formula & functional & remark & segregation energy from its most stable site in bulk Ru (negative if bound) [eV] \\
\hline
Mo grain-boundary diffusion in the (10$\bar{1}$1)[1$\bar{2}$10] symmetric tilt GB of HCP Ru & DFT-PBEsol & the same calculation in r2SCAN missed its lab check & -0.25 \\